Simulation summary

Within PET-OMat-S+D3(BJ) (machine-learned potential), the hafnium vanadium iodide HfVI₆ (space group P-31m) (remark: not the ground state; without LO-TO splitting) is found to have a highest zone-center phonon of 210 cm⁻¹.

BaAuZn2 (space group R3m) was studied in r2SCAN meta-GGA, where its formation energy equals -0.4 eV per atom.

RhCu2In (space group I-4m2) (on the lattice of RhZn2In) was studied in r2SCAN meta-GGA, where its mean distance to the nearest neighbour equals 2.729 Å and its mean distance from the Cu site to its 12 nearest neighbours equals 2.790 Å.

ZrTiOSe (space group P-6m2) was studied in HISS, where its theoretical band gap equals 0.0 eV.